First-principles data

[HSE06 on r²SCAN geometries] InGaZnO4 (amorphous), In atom (bonded to 5 O; 3.94 Å from the defect) at an O vacancy holding two H (charge 0; as one H on metal and a hydroxyl; the missing O was bonded to 3 In; nearest metals In at 2.0 Å, In at 2.1 Å, In at 2.3 Å, Zn at 3.0 Å and Zn at 3.2 Å) (remark: such values missed their lab check, which had only other elements; a learned potential made the glass; it may ionize in a larger cell; includes a lasting rearrangement of the glass): C_Q(¹¹⁵In) = 308 MHz